Computed values

Crystal & Symmetry & Method & ρ [g/cm3] & Formation energy with respect to competing phases [meV/atom] & Cohesive energy per atom [eV/atom] & N(EF) [per eV per atom] \\
\hline
Re₂RuZn₂P₃ & Cm & r2SCAN+rVV10 & 10.08 & 86 & 4.90 & 0.26 \\